MnIr2Al3 in #123 by AM05 => density of states within about 0.2 eV of the Fermi level 0.453 states/eV per atom, spin polarisation near the Fermi level -72.76 %, largest spin moment on one atom 1.587 μB